Simulation summary

Formula; System; Theory; Remark; Result
gaseous W(OMe)3; name: trimethoxotungsten; B2GP-PLYP-D3(BJ)//ωB97X-D3(BJ); not checked against measurements; "ionisation energy (vertical) 6.17 eV; adiabatic ionization energy 5.25 eV"
gaseous Rh(NH2)(OAc)2; name: bis(acetato)(amido)rhodium; ωB97M-V//ωB97X-D3(BJ); not checked against measurements; "adiabatic ionization energy 7.92 eV; vertical first electron affinity 1.06 eV; adiabatic EA with rearrangement of the anion 2.26 eV; vertical electron detachment energy of the rearranged anion 3.37 eV"